DFT results

r2SCAN ΔSCF on r2SCAN+rVV10 geometries run on Co(0001) (clean surface), S atom (bonded to H and C, and to 2 Co of the surface) of intact adsorbed PhSH, adsorbed at a surface density of 1.19 × 10¹⁴ per cm² (remark: its lab check passed, but had no case like this; at best metastable, as a reacted form is lower) finished: core-level S 2p3/2 binding energy (from the Fermi level, calibrated to one measured line) = 164.00 eV
DFT-HSE06 run on c-In2O3, In-site vacancy adjacent to Zr incorporated on the In sublattice, charge -1, spin 1/2, on the In site with 6 O at a mean 2.18 Å and the In site with 6 O at a mean 2.19 Å, about C1 symmetry, nucleus: In with 6 O at 2.14 to 2.20 Å, 4.51 Å from the atom with the most spin (remark: this charge is never the stable one; the isotropic part lacks core polarization) finished: isotropic ¹¹⁵In hyperfine coupling a = -21.7 MHz, axial ¹¹⁵In hyperfine coupling b (A∥ = a + 2b) = 1.11 MHz
DFT-HSE06 run on α-Al2O3 (R-3c), Ge on Al's site next to Ge on Al's site, charge -1, spin 1/2, about C1 symmetry, nucleus: Ge with 6 O at 2.05 to 2.31 Å, part of the defect, 3.43 Å from the atom with the most spin (remark: this charge is never the stable one) finished: quadrupole coupling eQVzz/h of ⁷³Ge = -19.4 MHz, field-gradient asymmetry η = 0.42, net spin on the atom (in its Voronoi cell) = 0.002 electrons, net s spin on the atom (in its PAW sphere) = 0.001 electrons
DFT-r2SCAN run on amorphous indium zinc oxide with an atomic In:Zn ratio of 2:1, O atom (bonded to 4 In at 2.11 to 2.33 Å), melt-quench model no. 3, without defects (remark: such values missed their lab check; a learned potential made the glass; the sign means little, as η is near 1) finished: quadrupole coupling C_Q of ¹⁷O = 2.24 MHz, field-gradient asymmetry η = 0.98
DD-PBE0 on HSE06 geometries run on O1 Zn1, Na incorporated on the Zn sublattice adjacent to Ag incorporated on the Zn sublattice, charge -1, spin 1/2, about Cs symmetry, nucleus: O with 3 Zn at 1.94 to 1.95 Å and 1 Ag at 2.26 Å, 2.26 Å from the atom with the most spin, mean of 2 alike (remark: sensitive to the k-mesh) finished: isotropic ¹⁷O hyperfine coupling a = -22.4 MHz, axial ¹⁷O hyperfine coupling b (A∥ = a + 2b) = -14.6 MHz, net spin on the atom (in its Voronoi cell) = 0.084 electrons
DFT-r2SCAN run on amorphous indium zinc oxide with an atomic In:Zn ratio of 1:2, O atom (neighbours Zn at 1.93 Å (which has 4 O), Zn at 1.96 Å (4 O), In at 2.16 Å (6 O), Zn at 2.28 Å (5 O); 3.98 Å from the defect) at an O vacancy (charge 0; the missing O was bonded to 1 In and 3 Zn; nearest metals Zn at 1.5 Å, Zn at 1.7 Å, Zn at 1.8 Å, In at 2.8 Å and In at 2.9 Å) (remark: not checked against measurements; a learned potential made the glass; with the core hole its sign may differ) finished: initial-state O 1s binding-energy shift (relative to its element's mean in the defect-free film) = -0.15 eV, initial-state O 1s binding-energy shift (relative to the same atom without the defect) = -0.32 eV
r2SCAN+rVV10 run on Bi2 Se3 (R-3m), (0001) cleavage, tetradymite structure, both surfaces Se-terminated, split across an interplanar spacing of 2.80 Å finished: rigid separation energy (at a rigid opening of 1.4 Å) = 0.144 J/m², rigid separation energy (at a rigid opening of 1.9 Å) = 0.187 J/m², rigid separation energy (at a rigid opening of 2.6 Å) = 0.226 J/m², rigid separation energy (at a rigid opening of 3.6 Å) = 0.254 J/m², rigid separation energy (rigidly separated, far apart) = 0.291 J/m²
DFT-r2SCAN run on S substituting for Cu at the (211) twin boundary in θ-CuAl2, 1.36 solute atoms per nm² (remark: not checked against measurements; may include another fault beside the boundary) finished: segregation energy from the same sort of site in bulk CuAl2 (negative if bound) (most stable site) = -0.50 eV
DFT-r2SCAN run on Al3 Ir1 (P63/mmc), Na3As-type, uniaxial tension along [2-1-10], other stress components relaxed finished: true tensile stress (at 1% tensile strain) = 1.25 GPa, true tensile stress (at 2.5% tensile strain) = 3.50 GPa
ωB97X-D3(BJ) run on the reactant complex of the gas-phase protolysis WH2Cp2 + CH3CH2OH → WH2(CH3CH2O)Cp + CpH, singlet finished: H-C distance (bond that the reaction forms) = 2.65 Å, H-C Mayer bond order (bond that the reaction forms) = 0.00
PW6B95-D3(BJ)//ωB97X-D3(BJ) run on gas-phase reaction CoCp(CO) + Si(OOH)(OSiH3)3 → CoH(OOSi(OSiH3)3)Cp(CO), second reactant: a molecular model of a hydroperoxide; surface modeled: silica (remark: not checked against measurements) finished: activation enthalpy at 298 K (from separated reactants, triplet path) = 80.2 kJ/mol
ωB97M-V//ωB97X-D3(BJ) run on reactant complex of the gas-phase abstraction Ir(Me-amd)(CO)2 + NH2 → Ir(CH3NC(CH3)NCH2)(CO)2 + NH3, doublet; Me-amd: N,N'-dimethylacetamidinate (remark: not checked against measurements) finished: enthalpy at 298 K relative to the separated reactants = -42.8 kJ/mol